Simulation summary

| Crystal | Symmetry | Case | Method | Remark | Result |
|---|---|---|---|---|---|
| L12 Al3Ti | Pm-3m | dilute-limit Te incorporation | r²SCAN | it replaces Ti; with a chemical potential of -1.63 eV for the replaced atom | impurity solution energy relative to its pure element 2.33 eV |
| orthorhombic niobium nickel phosphide NbNiP | Pnma | dilute-limit Mn incorporation | r²SCAN | it replaces Nb; with a chemical potential of -1.64 eV for the replaced atom | impurity solution energy relative to its pure element -0.52 eV |
| C40 Si2V | - | dilute-limit In incorporation | r²SCAN | it replaces Si; with a chemical potential of -0.29 eV for the replaced atom | impurity solution energy relative to its pure element 2.14 eV |
| orthorhombic CaMg2Au intermetallic | Cmcm | dilute-limit V incorporation | r²SCAN | it replaces Mg; with a chemical potential of -0.05 eV for the replaced atom | impurity solution energy relative to its pure element 1.32 eV |
| α-GeTa3 | - | dilute-limit Ag incorporation | r²SCAN | it replaces Ta; with a chemical potential of -0.09 eV for the replaced atom | impurity solution energy relative to its pure element 1.52 eV |
| tiemannite (HgSe) | - | dilute-limit Mn incorporation | r2SCAN+rVV10 | it replaces Hg; with a chemical potential of -0.46 eV for the replaced atom | impurity solution energy relative to its pure element -1.71 eV |
| orthorhombic ruthenium iridium oxide RuIr3O8 | Immm | dilute-limit Si incorporation | r²SCAN | it replaces Ru; with a chemical potential of -1.47 eV for the replaced atom | impurity solution energy relative to its pure element -5.41 eV |
| Zr3GaC2 | P63/mmc | dilute Sb solute | r²SCAN | it replaces Ga; with a chemical potential of -0.84 eV for the replaced atom | impurity solution energy relative to its pure element -1.90 eV |
| Ce2PtIn8 | P4/mmm | dilute Ir solute | r²SCAN | it replaces Pt; with a chemical potential of -2.02 eV for the replaced atom | impurity solution energy relative to its pure element -1.52 eV |
| hexagonal Sc2RuAl3 intermetallic | P6_3/mmc | dilute-limit Ge incorporation | r²SCAN | it replaces Al; with a chemical potential of -0.85 eV for the replaced atom | impurity solution energy relative to its pure element -1.02 eV |
| bcc Cr | - | dilute-limit Zn incorporation | r²SCAN | it replaces Cr | impurity solution energy relative to its pure element 0.45 eV; dissolution energy at saturation 0.62 eV; ΔV 3.9 Å³ per solute atom |
| tetragonal tantalum silicide Ta2Si | I4/mcm | dilute-limit Ag incorporation | r²SCAN | it replaces Si; with a chemical potential of -1.64 eV for the replaced atom | impurity solution energy relative to its pure element 1.69 eV |